Computed values

tantalum nitride (TaN) (P6̄2m, #189), lithium hopping between interstitial positions | r2SCAN (remark: not checked against measurements) | migration barrier (along [001]) 1.12 eV | migration barrier (in all three dimensions) 2.28 eV
diffusion of the Ge interstitial or interstitialcy along the Σ5 (001) twist grain boundary in diamond-cubic Si, charge state 0 | HSE06 (remark: not checked against measurements) | migration barrier (along [310]) 1.67 eV | migration barrier (along [-130]) 1.72 eV | migration barrier in the easiest direction minus the bulk's 0.98 eV | migration barrier in the easiest direction minus the bulk's, plus the segregation energy -0.76 eV
iridium monosilicide (IrSi) (Pnma, #62), vacancy-assisted ruthenium migration, replacing iridium, paired with an iridium vacancy, b the shortest and c the longest axis | RPBE on r2SCAN geometries (remark: not checked against measurements; an upper bound; activation energies built on it missed their lab check) | migration barrier (within the (100) plane) 2.60 eV | upper bound on the migration barrier (in all three dimensions) 2.79 eV | top of the highest hop in which the guest moves (above the lowest guest-vacancy pair) 2.44 eV
VN (P-6m2), Ti migration by the interstitial mechanism | PBEsol on r2SCAN geometries (remark: not checked against measurements; a lower path may be missing) | migration barrier (within the (001) plane) 1.14 eV | solution energy at the highest saddle (against bulk Ti) 10.14 eV | migration barrier as a true interstitial, never resting on a host atom's site 1.14 eV
Ti5Si3 (P63/mcm), K migration by the vacancy mechanism, on Ti's site, paired with a vacancy of Ti | PBEsol on r2SCAN geometries (remark: not checked against measurements; activation energies built on it missed their lab check) | migration barrier (along [001]) 2.84 eV | upper bound on the migration barrier (in all three dimensions) 3.99 eV | top of the highest hop in which the guest moves (above the lowest guest-vacancy pair) 2.84 eV
diffusion of the Ti vacancy along the coherent interface of C54 TiSi2(001) with O-terminated α-quartz SiO2(0001), matched at 1:1 surface cells, rotated by 0.1°, SiO2 strained by -2.9% and -3.4%, with a the shortest axis and c the longest | PBEsol (remark: the same calculation in r2SCAN missed its lab check; an idealized interface) | migration barrier (along [110]) 2.53 eV | migration barrier (in the plane, perpendicular to [110]) 2.53 eV | migration barrier in the easiest direction minus the bulk's -1.32 eV | migration barrier in the easiest direction minus the bulk's, plus the segregation energy -3.19 eV
theta-alumina, vacancy-assisted diffusion of substitutional calcium on aluminum sites, path: the lowest for long-range travel along one line, charge -4 | HSE06 (remark: depends on the cell's size; not checked against measurements) | migration barrier 3.16 eV
diffusion of the interstitial O along the coincidence interface of Si-terminated CoSi2(111) with two sheets of graphene, matched at 3:7 surface cells, rotated by 10.9°, graphene strained by 0.1% and 0.1% | rev-vdW-DF2 (remark: the same calculation in r2SCAN missed its lab check; an idealized interface) | migration barrier (along [-101]) 0.58 eV | migration barrier (along [1-21]) 0.58 eV | migration barrier in the easiest direction minus the bulk's -0.30 eV | migration barrier in the easiest direction minus the bulk's, plus the segregation energy -1.68 eV
diffusion of the pair of substitutional Al and a vacancy on Si sites along the Σ11 (113)[1-10] symmetric tilt grain boundary in fluorite NiSi2 | RPBE (remark: not checked against measurements) | migration barrier (along [1-10]) 1.93 eV | migration barrier (along [33-2]) 2.30 eV | migration barrier in the easiest direction minus the bulk's 0.67 eV | migration barrier in the easiest direction minus the bulk's, plus the segregation energy -0.08 eV
titanium diboride (TiB₂) (P6/mmm, #191), vacancy-assisted rhodium migration, on the Ti sublattice, in a pair with one Ti vacancy | optB86b-vdW on r2SCAN geometries (remark: not checked against measurements; activation energies built on it missed their lab check) | migration barrier (within the (001) plane) 5.40 eV | upper bound on the migration barrier (in all three dimensions) 8.77 eV | top of the highest hop in which the guest moves (above the lowest guest-vacancy pair) 3.75 eV
niobium carbide (NbC) (Fm3̄m, #225), vacancy-assisted gallium migration, on the Nb sublattice, in a pair with one Nb vacancy | PBEsol on r2SCAN geometries (remark: not checked against measurements; the ideal crystal is unstable in this method; activation energies built on it missed their lab check) | migration barrier (in all three dimensions) 4.54 eV | top of the highest hop in which the guest moves (above the lowest guest-vacancy pair) 0.89 eV
Ni3Si (Pm-3m), Re migration by the vacancy mechanism, on Ni's site, paired with a vacancy of Ni | r2SCAN (remark: not checked against measurements; activation energies built on it missed their lab check) | migration barrier (in all three dimensions) 1.20 eV | top of the highest hop in which the guest moves (above the lowest guest-vacancy pair) 1.17 eV
Ta2AlC (P63/mmc), K migration by the vacancy mechanism, on Al's site, paired with a vacancy of Al | optB86b-vdW on r2SCAN geometries (remark: not checked against measurements; activation energies built on it missed their lab check) | migration barrier (within the (001) plane) 0.95 eV | top of the highest hop in which the guest moves (above the lowest guest-vacancy pair) 0.95 eV
diffusion of the Si vacancy along the coincidence interface of Si-terminated NiSi2(111) with O-terminated α-quartz SiO2(0001), 7:4 surface unit cells, twist angle 19.1°, in-plane strain in SiO₂ of 2.4% and 2.4% | PBEsol (remark: the same calculation in r2SCAN missed its lab check; an idealized interface) | migration barrier (along [-101]) 1.48 eV | migration barrier (along [1-21]) 1.48 eV | migration barrier in the easiest direction minus the bulk's 0.23 eV | migration barrier in the easiest direction minus the bulk's, plus the segregation energy 0.37 eV
nickel monosilicide (NiSi) (Pnma, #62), vacancy-assisted rhodium migration, replacing nickel, paired with a nickel vacancy, b the shortest and c the longest axis | PBEsol on r2SCAN geometries (remark: not checked against measurements; activation energies built on it missed their lab check) | migration barrier (along [010]) 2.50 eV | upper bound on the migration barrier (in all three dimensions) 2.74 eV | top of the highest hop in which the guest moves (above the lowest guest-vacancy pair) 2.47 eV
AlTiN₂ (I4₁/amd, #141), gallium hopping between interstitial positions, ordered phase of the alloy | PBEsol on r2SCAN geometries (remark: not checked against measurements; a lower, disordered structure isn't counted) | migration barrier (along [001]) 0.69 eV | migration barrier (in all three dimensions) 0.87 eV | solution energy at the highest saddle (against bulk Ga) 11.37 eV
TiRu (Pm3̄m, #221), vacancy-assisted silver migration, on the Ti sublattice, in a pair with one Ti vacancy | r2SCAN (remark: not checked against measurements; an upper bound; activation energies built on it missed their lab check) | migration barrier (in all three dimensions) 2.57 eV | top of the highest hop in which the guest moves (above the lowest guest-vacancy pair) 2.32 eV
molybdenum monocarbide (MoC) (P6̄m2, #187), vacancy-assisted iron migration, on the Mo sublattice, in a pair with one Mo vacancy | RPBE on r2SCAN geometries (remark: not checked against measurements; activation energies built on it missed their lab check) | migration barrier (within the (001) plane) 2.91 eV | upper bound on the migration barrier (in all three dimensions) 3.28 eV | top of the highest hop in which the guest moves (above the lowest guest-vacancy pair) 2.26 eV
tantalum carbide (TaC) (Fm3̄m, #225), vacancy-assisted potassium migration, on the Ta sublattice, in a pair with one Ta vacancy | optB86b-vdW on r2SCAN geometries (remark: not checked against measurements; activation energies built on it missed their lab check) | migration barrier (in all three dimensions) 5.35 eV | top of the highest hop in which the guest moves (above the lowest guest-vacancy pair) 3.08 eV
Ti₂CN (I4₁/amd, #141), sodium hopping between interstitial positions, ordered phase of the alloy | RPBE on r2SCAN geometries (remark: not checked against measurements) | migration barrier (in all three dimensions) 0.63 eV | solution energy at the highest saddle (against bulk Na) 10.29 eV
diffusion of the interstitial O along the coincidence interface of B20 CoSi(001) with Ti-terminated TiN(111), matched at 6:15 surface cells, rotated by 0°, TiN strained by 1.5% and -2.4% | PBEsol (remark: the same calculation in r2SCAN missed its lab check; an idealized interface; not relaxed in its magnetic state; the interface was relaxed in a higher electronic state) | migration barrier (along [100]) 1.58 eV | migration barrier (along [010]) 1.95 eV | migration barrier in the easiest direction minus the bulk's 0.61 eV | migration barrier in the easiest direction minus the bulk's, plus the segregation energy -3.37 eV
niobium disilicide (NbSi₂) (P6₂22, #180), vacancy-assisted osmium migration, on the Nb sublattice, in a pair with one Nb vacancy | RPBE on r2SCAN geometries (remark: not checked against measurements; an upper bound; activation energies built on it missed their lab check) | migration barrier (along [001]) 4.96 eV | upper bound on the migration barrier (in all three dimensions) 5.26 eV | top of the highest hop in which the guest moves (above the lowest guest-vacancy pair) 4.40 eV
wurtzite beryllium oxide, vacancy-assisted diffusion of substitutional magnesium on beryllium sites, path: the lowest for long-range travel within one plane, charge -2 | r2SCAN (remark: not checked against measurements) | migration barrier 1.72 eV
tungsten (W) (Pm3̄n, #223), vacancy-assisted cadmium migration, on the W sublattice, in a pair with one W vacancy | PBEsol on r2SCAN geometries (remark: not checked against measurements) | migration barrier (in all three dimensions) 3.11 eV | top of the highest hop in which the guest moves (above the lowest guest-vacancy pair) 1.50 eV | solute-vacancy binding energy (positive if they attract) 0.54 eV
Ta₅N₆ (P6₃/mcm, #193), iridium hopping between interstitial positions | RPBE on r2SCAN geometries (remark: not checked against measurements; may be a little too low, as the path may rely on the cell's periodic images) | migration barrier (within the (001) plane) 2.68 eV | upper bound on the migration barrier (in all three dimensions) 4.03 eV | solution energy at the highest saddle (against bulk Ir) 8.01 eV
diffusion of the substitutional Mo–Ni-vacancy pair along the Σ3 (111)[11̄0] STGB of CsCl-type NiAl | PBEsol (remark: not checked against measurements; a lower path may exist) | migration barrier (along [1-10]) 2.82 eV | migration barrier (along [11-2]) 2.82 eV | migration barrier in the easiest direction minus the bulk's 0.21 eV | migration barrier in the easiest direction minus the bulk's, plus the segregation energy -0.36 eV
Nb (Im-3m), Li migration by the vacancy mechanism, on Nb's site, paired with a vacancy of Nb | PBEsol on r2SCAN geometries (remark: not checked against measurements) | migration barrier (in all three dimensions) 0.62 eV | top of the highest hop in which the guest moves (above the lowest guest-vacancy pair) 0.32 eV | solute-vacancy binding energy (positive if they attract) 0.23 eV
silver (Ag) (Fm3̄m, #225), vacancy-assisted antimony migration, on the Ag sublattice, in a pair with one Ag vacancy | optB86b-vdW on r2SCAN geometries (remark: not checked against measurements) | migration barrier (in all three dimensions) 0.68 eV | top of the highest hop in which the guest moves (above the lowest guest-vacancy pair) 0.52 eV | solute-vacancy binding energy (positive if they attract) 0.18 eV
AlTi₂N (P6₃/mmc, #194), tin hopping between interstitial positions | RPBE on r2SCAN geometries (remark: not checked against measurements) | migration barrier (within the (001) plane) 1.19 eV | upper bound on the migration barrier (in all three dimensions) 11.97 eV | solution energy at the highest saddle (against bulk Sn) 3.45 eV
AlSc (Pm3̄m, #221), vacancy-assisted chromium migration, on the Al sublattice, in a pair with one Al vacancy | RPBE on r2SCAN geometries (remark: not checked against measurements; the whole cell distorts, so it may depend on the cell's size; an upper bound; activation energies built on it missed their lab check) | migration barrier (in all three dimensions) 2.45 eV | top of the highest hop in which the guest moves (above the lowest guest-vacancy pair) 1.43 eV
AlOs (Pm3̄m, #221), vacancy-assisted silver migration, on the Al sublattice, in a pair with one Al vacancy | r2SCAN (remark: not checked against measurements; an upper bound; activation energies built on it missed their lab check) | migration barrier (in all three dimensions) 3.28 eV | top of the highest hop in which the guest moves (above the lowest guest-vacancy pair) 0.89 eV
scandium trialuminide (Al₃Sc) (Pm3̄m, #221), vacancy-assisted hafnium migration, Hf substituting for Al together with an Al vacancy as the initial state, whose lowest-energy solute-vacancy complex places Hf on an Sc site | RPBE on r2SCAN geometries (remark: not checked against measurements; an upper bound; activation energies built on it missed their lab check) | migration barrier (in all three dimensions) 1.26 eV | top of the highest hop in which the guest moves (above the lowest guest-vacancy pair) 0.84 eV